Simulation summary

HSE06-D3(BJ)//r2SCAN+rVV10 gives the etch step (*AsF)(*F)2InF → the surface without it + InF3(g) (InF3 leaving; once the site has reacted with 3 F2) on (110)-oriented InAs with a clean surface (surface unit cell of 1.57 nm²) (remark: not checked against measurements; it's only for a move to another site; the saddle covers only part of the step; the saddle may be that of another motion) an E_act of 0.39 eV, a backward barrier from the adsorbed product state of 0.39 eV and an overall barrier including desorption (largest rise from any state to a later one) of 2.09 eV. HSE06-D3(BJ)//r2SCAN+rVV10 with a ωB97M-V cluster correction gives the reaction O-H* + InEt3 → O-InEt2* + C2H6 (first ligand exchange) on SiO₂(101) (α-cristobalite, 4.9 single silanols/nm²) (1.63 nm² surface cell) (remark: r2SCAN+rVV10 missed its lab check on barriers) a reaction barrier with respect to the adsorbed initial state of 0.70 eV, a transition state energy E_TS referenced to the non-interacting reactants of -0.38 eV, a backward activation energy from the adsorbed product complex of 2.02 eV and an overall energy barrier including desorption (largest rise from any state to a subsequent one) of 0.70 eV. rev-vdW-DF2//r2SCAN+rVV10 predicts that the reaction N-Ta(NH2)(NMe2)3* + NH3 → N-Ta(NH2)2(NMe2)2* + HNMe2 (co-reactant's ligand exchange; following N-H* + Ta(NMe2)5 → N-Ta(NMe2)4* + HNMe2 and then N-Ta(NMe2)4* + NH3 → N-Ta(NH2)(NMe2)3* + HNMe2; the grafted Ta is bonded to one NH of the surface) on β-Si₃N₄(0001) with respective NH₂ and NH surface densities of 6.0 and 6.0 nm⁻² (1.50 nm² surface cell) (remark: r2SCAN+rVV10 missed its lab check on barriers) has a reaction barrier with respect to the adsorbed initial state of 0.80 eV, a transition state energy E_TS referenced to the non-interacting reactants of 0.41 eV, a backward activation energy from the adsorbed product complex of 0.34 eV and an overall energy barrier including desorption (largest rise from any state to a subsequent one) of 0.80 eV. r2SCAN+rVV10 predicts that the reaction O-AlMe(OiPr)* + N2O → O-Al(OMe)(OiPr)* + N2 (oxidant's insertion; following O-H* + AlMe2(OiPr) → O-AlMe(OiPr)* + CH4; the grafted Al is bonded to one O and one OH of the surface) on hydroxylated α-Al₂O₃(0001), with 15.3 bridging OH per nm² (1.37 nm² surface cell) (remark: not checked against measurements) has a reaction barrier with respect to the adsorbed initial state of 1.42 eV, a transition state energy E_TS referenced to the non-interacting reactants of 1.03 eV, a backward activation energy from the adsorbed product complex of 4.49 eV and an overall energy barrier including desorption (largest rise from any state to a subsequent one) of 1.42 eV. RPBE//r2SCAN+rVV10 predicts that the reaction O-Ti(NMe2)3* + H2O → O-Ti(NMe2)2(OH)* + HNMe2 (co-reactant's ligand exchange; following O-H* + Ti(NMe2)4 → O-Ti(NMe2)3* + HNMe2; the grafted Ti is bonded to one O and one OH of the surface) on hydroxylated hexagonal La2O3(0001), with 10.0 OH per nm² (1.20 nm² cell) (remark: r2SCAN+rVV10 missed its lab check on barriers; the barrier may be largely the molecule's release from another site) has an E_act, greatest rise from an energy minimum to a first-order saddle point of 0.18 eV, a relative energy of the transition state (zero = separated reactants) of 0.05 eV, a barrier of the reverse reaction, largest rise from a local minimum to a saddle point of 0.09 eV and an overall energy barrier including desorption (largest rise from any state to a later one) of 0.18 eV. RPBE//r2SCAN+rVV10 predicts that the reaction W(CO)6 → W(CO)5* + CO* (dissociative adsorption) on clean iridium (111) surface (surface cell area 1.02 nm²) (remark: r2SCAN+rVV10 missed its lab check on barriers; a barrierless path may exist; a higher saddle may lie on the way; other bonds change too) has an energy barrier measured from the start of the path of 0.04 eV, a relative energy of the transition state (zero = separated reactants) of -0.45 eV and a reverse reaction barrier of 0.04 eV. ωB97M-V//r2SCAN+rVV10 gives the reaction O-H* + O-Ti(OtBu)3* → (O)2Ti(OtBu)2* + tBuOH (later ligand exchange; following O-H* + Ti(OtBu)4 → O-Ti(OtBu)3* + tBuOH; the grafted Ti is bonded to one O and one OH of the surface) on hydroxylated anatase TiO₂(001) with 4.7 terminal OH/nm² (surface cell area 1.28 nm²) (remark: r2SCAN+rVV10 missed its lab check on barriers) an E_act of 0.21 eV and a backward barrier from the adsorbed products of 0.08 eV. rev-vdW-DF2//r2SCAN+rVV10 predicts that the reaction Cl* + H* → HCl(g) (recombinative desorption) at two bonded surface atoms (Ga-Cl and As-H) on otherwise clean GaAs(111)A-2×2 (1.66 nm² cell) (remark: r2SCAN+rVV10 missed its lab check on barriers) has an E_act of 0.95 eV and a backward barrier from the adsorbed products of 0.32 eV. RPBE//r2SCAN+rVV10 predicts that the etch step (*Si)2(*SiH)Si• + C2F6(g) → (*Si)2(*SiH)SiF + CF3(CF2)(g) (the dangling bond taking F from C2F6) on H-Si(100) surface (2×1, 1 H on each dimer atom) (1.18 nm² supercell) (remark: r2SCAN+rVV10 missed its lab check on barriers; semilocal DFT tends to lower or remove radicals' barriers) has an activation energy E_a with respect to the adsorbed reactant state of 0.91 eV, a transition state energy E_TS referenced to the free reactants of 1.08 eV, a backward barrier from the surface-bound products of 1.45 eV and an overall energy barrier (largest increase from any state to a subsequent one, including desorption) of 1.08 eV. r2SCAN+rVV10 gives the ligand transfer F* + HBr → Br* + HF, which hands Br to a top Sn atom (originally bonded to 5 O and 1 F) on fluorinated rutile SnO₂ (110) facet with 9.3 × 10¹⁴ F atoms/cm² (surface unit cell of 1.29 nm²) (remark: this method missed its lab check on barriers; sensitive to the slab's thickness) an energy barrier from the adsorbed state of 0.84 eV, an apparent activation barrier relative to the separated reactants of 0.50 eV and a backward barrier from the adsorbed product state of 1.26 eV. rev-vdW-DF2//r2SCAN+rVV10 predicts that the reaction PH3(g) → PH2* + H* (dissociative adsorption; PH2 goes to the Al atom and H to the As atom) at two bonded surface atoms (bare Al and bare As) on GaAs(110) surface without adsorbates (surface cell area 1.35 nm²) (remark: r2SCAN+rVV10 missed its lab check on barriers) has an energy barrier measured from the adsorbed state of 1.32 eV, a relative energy of the transition state (zero = separated reactants) of 0.48 eV and a reverse reaction barrier of 1.07 eV. HSE06-D3(BJ)//r2SCAN+rVV10 gives the etch step (*C)3CH + CF3(g) → (*C)3C• + CHF3(g) (CF3• taking H) on H-passivated diamond(111), one H on each top C atom (0.88 nm² supercell) (remark: this method missed its lab check on barriers; semilocal DFT tends to lower or remove radicals' barriers) an activation energy E_a with respect to the adsorbed reactant state of 0.28 eV, a transition state energy E_TS referenced to the free reactants of 0.13 eV, a backward barrier from the surface-bound products of 0.64 eV and an overall energy barrier (largest increase from any state to a subsequent one, including desorption) of 0.28 eV.